Simulation summary

Crystal; System; Method; Remark; Result
Si(110) at 1 ML H coverage (one H on every top-layer Si); reaction Si-H* + Si2H6 → Si-SiH2(SiH3)* + H2, in-plane cell area 1.25 nm²; r²SCAN+rVV10; this method missed its lab check on barriers; "activation barrier (from the adsorbed state) 2.54 eV; transition-state energy (relative to the separated reactants) 2.31 eV"
α-cristobalite SiO2(101) with 4.9 single silanols per nm²; "etch step (*O)2(*S)SiF + H2O(g) → (*O)2SiF(OH) + *SH (H2O breaking the Si-S back bond; S in place of one of the site's O neighbours), 1.63 nm² cell"; HSE06-D3(BJ)//r²SCAN+rVV10 with a ωB97M-V cluster correction; r2SCAN+rVV10 missed its lab check on barriers; "activation barrier (from the adsorbed state) 1.83 eV; transition-state energy (relative to the separated reactants) 1.23 eV; reverse barrier 0.93 eV"
a-HfO₂ with a surface OH coverage of 6.7 per nm²; "reaction C4H7O2* + H* → C3H8 + CO2* at a full inhibitor layer of butanoic acid (bound by nPrCOOH + OH* → C4H7O2* + H2O; 5.0 per nm²), in-plane cell area 1.19 nm²"; optB88-vdW//r²SCAN+rVV10; "r2SCAN+rVV10 missed its lab check on layers' densities and losses; one patch of a glass that a learned potential made"; activation barrier 2.90 eV
amorphous Si₃N₄ with NH₂ and NH surface densities of 4.3 and 4.3 nm⁻²; "etch step (*N)2SiF2 + H2O(g) → (*N)SiF2(OH) + *NH (H2O breaking the Si-N back bond; once the site has reacted with 1 HF; the site also has a dative bond to *NH), at the Si that starts bonded to F at 1.64, F at 1.68, N at 1.86, N at 1.96 and N at 1.97 Å, whose 1.96 Å bond breaks, 1.16 nm² cell"; r²SCAN+rVV10; "this method missed its lab check on barriers; a barrierless path may exist; a higher saddle may lie on the way; its edge-sharing tetrahedra may be unusually reactive; one patch of a glass that a learned potential made; one site of one small amorphous model; the saddle covers only a later part of the step; the surface is metastable, as it has a lower form"; "activation barrier (from the adsorbed state) 1.14 eV; transition-state energy (relative to the separated reactants) 0.39 eV"
H-covered Si0.75Ge0.25(001)-2×1, strained to the lattice of Si (−1.0%); reaction H(g) + H* → H2(g) (abstraction by a radical) at a surface Si atom, 2.36 nm² cell; r²SCAN+rVV10; "this method missed its lab check on barriers; no saddle was found; one random arrangement of the alloy"; activation barrier (from the start of the path) 0.00 eV
H-covered GaN(0001); "reaction Al(CH3)3(g) + H* → Al(CH3)2* + CH4(g) (exchange with a surface group; the molecule's C atom bonds to the surface group's H atom, and the rest of the molecule stays on the surface) at a surface Ga atom, H on three top atoms in four, 1.05 nm² cell"; rev-vdW-DF2//r²SCAN+rVV10; "not checked against measurements; other bonds change too"; "activation barrier (from the start of the path) 1.68 eV; transition-state energy (relative to the separated reactants) 0.46 eV; reverse barrier (from the adsorbed products) 2.06 eV"
otherwise Cl-covered Ge(001)-2×1; reaction Si2H6(g) → Si2H5* + H* (dissociative adsorption) at the two atoms of one dimer (bare Ge and bare Ge), 2.56 nm² cell; HSE06-D3(BJ)//r²SCAN+rVV10; r2SCAN+rVV10 missed its lab check on barriers; "activation barrier (from the adsorbed state) 0.81 eV; transition-state energy (relative to the separated reactants) -0.29 eV; reverse barrier 1.65 eV; overall barrier (largest rise from any state to a later one) 0.81 eV"
Si₀.₅Ge₀.₅(100)-(2×1), with one H on each dimer atom; etch step (*Si)2(*SiH)GeF + HF(g) + H2O(g) → (*Si)2GeF2 + *SiH2 + H2O(g) (HF breaking the Ge-Si dimer bond, with H2O as the proton's relay), one Ge at the site coordinated before the step to F at 1.76 Å and Si at 2.40, 2.41 and 2.45 Å, 1.22 nm² simulation cell; RPBE//r²SCAN+rVV10; "r2SCAN+rVV10 missed its lab check on barriers; one random arrangement of the alloy"; "activation barrier (from the adsorbed state) 1.81 eV; transition-state energy (relative to the separated reactants) 1.40 eV; reverse barrier (from the adsorbed products) 1.61 eV"
bare Cu(111) surface; reaction SiMe3(NMe2) → SiMe3* + NMe2* (dissociative adsorption), in-plane supercell area 0.88 nm²; rev-vdW-DF2//r²SCAN+rVV10; r2SCAN+rVV10 missed its lab check on barriers; "activation barrier (from the adsorbed state) 1.83 eV; transition-state energy (relative to the separated reactants) 1.17 eV; reverse barrier 1.20 eV; overall barrier (largest rise from any state to a later one) 1.83 eV"
pristine TiN(100); reaction aniline → NHPh* + H* (by N-H scission, with the H going to the surface's N), in-plane cell area 1.16 nm²; optB88-vdW//r²SCAN+rVV10; r2SCAN+rVV10 missed its lab check on barriers; "activation barrier (from the adsorbed state) 0.93 eV; transition-state energy (relative to the separated reactants) -0.38 eV"
clean anatase TiO₂(001); etch step CF4(g) → CF3 (on 1 O and 1 Ti) + F (on 1 Ti) (CF4 breaking its C-F bond), 1.28 nm² slab cell; HSE06-D3(BJ)//r²SCAN+rVV10; "not checked against measurements; a higher saddle may lie on the way; the saddle covers only a later part of the step"; "activation barrier (from the adsorbed state) 1.82 eV; transition-state energy (relative to the separated reactants) 1.64 eV; overall barrier (largest rise from any state to a later one) 1.82 eV"
NiAl(110) with 6.5 Cl per nm² on the terrace; etch step *NiCl + *Cl → NiCl2(g) (the Ni is an adatom, and takes Cl from the terrace), 0.92 nm² slab cell; rev-vdW-DF2//r²SCAN+rVV10; not checked against measurements; activation barrier 0.18 eV
bare Mo(110); "reaction hexyne → C6H9* + H* (by C-H scission; hexyne = 3-hexyne), 1.12 nm² cell"; RPBE//r²SCAN+rVV10; r2SCAN+rVV10 missed its lab check on barriers; "activation barrier (from the adsorbed state) 0.54 eV; transition-state energy (relative to the separated reactants) -2.06 eV"